AuHf2 (I4/mmm), r2SCAN-optimized geometry
functional: r²SCAN + Boltzmann transport with a constant mean free path
remark: this method missed its lab check
weak-field ordinary Hall coefficient at 295 K with the magnetic field along the a axis: 7.41 ×10⁻¹⁰ m³/C
low-field ordinary Hall coeff. (295 K, B ∥ c, n-type negative): 2.74 ×10⁻¹⁰ m³/C
direction-averaged initial slope dρ_H/dB of the ordinary Hall resistivity at 295 K (negative if electron-like): 5.86 ×10⁻¹⁰ m³/C

amorphous Ta2O5 film surface with an areal OH density of 4.7/nm², reaction O-H* + Hf(NMe2)4 → O-Hf(NMe2)3* + HNMe2 (Hf(NMe2)4 = tetrakis(dimethylamido)hafnium) at a full inhibitor layer of acetylacetone (enol) (bound by Hacac + OH* → C5H7O2* + H2O; 3.1 per nm²), 1.27 nm² surface unit cell
functional: rev-vdW-DF2//r²SCAN+rVV10
remark: not checked against measurements; one patch of a glass that a learned potential made; the separated products may be too high; the slab has a lower form
E(separated products) − E(separated reactants): -1.47 eV